Calculated properties

* BaMg2Zn2Ge2 (space group R-3m): PET-OMat-S (machine-learned potential) elastic stiffness coefficient c44 32.45 GPa, Poisson's ratio from the Hill-averaged bulk and shear moduli 0.266, aggregate compressional wave velocity VP 3.787 km s⁻¹, aggregate shear-wave velocity VS 2.138 km s⁻¹, ΘD (elastic) 251.0 K
* HgP2(11-20) surface (space group P63/mmc), 9.9 Å thick: TM (remark: doubtful: it includes the strain energy of another functional's geometry) E_surf 0.80 J/m²
* Mg2Ir5AlB2 (space group P4/mbm), neutral antisite Mg on the Al sublattice (MgAl), 40-atom supercell, referenced to the pure elements: SevenNet-l3i5 (machine-learned potential) energy of formation 1.51 eV
* Cr4CoIr3C2 (space group Cm): SevenNet-l3i5 (machine-learned potential) ΔEf -0.17 eV atom⁻¹
* Ho2PdZn (space group P4/mmm): DFT (PBEsol) ΔEf -0.65 eV atom⁻¹
* copper(II) tungstate (space group P21/c): hybrid DFT (HSE06) (remark: not the ground state) theoretical band gap 2.14 eV; vs experimental value: CuWO4 (phase not stated): band gap = 2.3 eV (approximate, n-type)
* ordered YSc2In0.5Ga0.5C (space group I4/mmm): PET-OMAD-S (machine-learned potential) Voigt–Reuss–Hill shear modulus 76.04 GPa, Young's modulus (Voigt–Reuss–Hill average) 178.3 GPa, maximum phonon frequency at Γ (simulation cell) 533.2 cm-1, mixing energy relative to YSc2InC and YSc2GaC in the P4/mmm structure 2.508 meV/atom, Poisson's ratio from the Hill-averaged bulk and shear moduli 0.172, aggregate compressional wave velocity VP 6.306 km s⁻¹
* Mn2Fe3PtNi2 (space group Pm), neutral antisite Ni on the Mn sublattice (NiMn) (next to 6 Fe, 3 Mn, 1 Ni and 2 Pt), 32-atom host supercell: DFT (PBEsol) (remark: doubtful: the cells may be in different spin or electronic states, so their differences needn't come from the stated change) D(E) averaged from about 0.4 eV below to about 0.4 eV above EF 1.133 states/eV per atom, spin polarization near EF -14.22 %
* FrTe (space group Pbam): sX-LDA theoretical maximum gap around the Fermi energy 1.323 eV, theoretical E_LUMO − E_HOMO 1.323 eV
* CdB2 (space group P6/mmm): DFT (r2SCAN) D(E) averaged from about 0.4 eV below to about 0.4 eV above EF 0.223 states/eV per atom
* Si2CGe (space group Pmc21), neutral antisite Ge on the Si sublattice (GeSi) (site 3 of 4), 32-atom host supercell: DFT (r2SCAN) average outward breathing displacement of the defect's nearest neighbours 0.064 angstrom, max. displacement of host atoms 0.066 angstrom
* ordered ZnS0.5Se0.5 (space group Pmm2): mBJ theoretical maximum gap around the Fermi energy 3.112 eV, theoretical E_LUMO − E_HOMO 3.112 eV
* CaMg2Cu2 (space group I4/mmm), (100) surface, 8.3 Å film: PET-MAD-S 1.6 (machine-learned potential) E_surf 0.91 J/m²
* SrZnGa2 (space group Cmcm): optPBE-vdW D(E) averaged from about 0.2 eV below to about 0.2 eV above EF 0.364 states/eV per atom
* Zr2Ti5NiSi8 (space group Pm), neutral Zr vacancy (5-fold site), 32-atom cell: r2SCAN+rVV10 D(E) averaged from about 0.4 eV below to about 0.4 eV above EF 0.542 states/eV per atom
* SrAu2Cu(10-10) surface (space group R-3m), 7.7 Å thick: hybrid DFT (HSE06) workfunction 3.42 eV
* HfRhP (space group P31m), neutral antisite Rh on the P sublattice (RhP) (next to 3 Hf and 6 Rh), 27-atom supercell, referenced to the pure elements: DFT (PBEsol) energy of formation 2.24 eV
* Mg3Au4Zn (space group P4/mmm), (110) surface, 6.9 Å film: hybrid DFT (HSE06) D(E) averaged from about 0.2 eV below to about 0.2 eV above EF 0.231 states/eV per atom
* Pd3Ag4(100) surface (space group Immm), 7.0 Å thick: vdW-DF3-opt1 (remark: doubtful: it includes the strain energy of another functional's geometry) E_surf 1.57 J/m²
* Rh2Cu5 (space group C2/c): r2SCAN+D3(BJ) D(E) averaged from about 0.4 eV below to about 0.4 eV above EF 0.895 states/eV per atom
* Zr2N(001) surface (space group I41/amd), 9.5 Å thick: r2SCAN+SOC theoretical band gap 0.00 eV
* MgCd2S3 (space group P3m1), neutral Cd vacancy (VCd) (site 1 of 2), 24-atom host supercell: r2SCAN+D4 cell spin magnetic moment 2 μ_B, maximum site-projected spin moment 0.382 μ_B
* Li2InSbSe4(100) surface (space group I-4m2), 13.9 Å thick: DFT (PBEsol) E_surf 0.27 J/m²
* ordered In0.6Ga0.4Te (space group C2/m), neutral antisite In on the Te sublattice (InTe) (site 1 of 3), 30-atom host supercell: WC D(E) averaged from about 0.4 eV below to about 0.4 eV above EF 0.370 states/eV per atom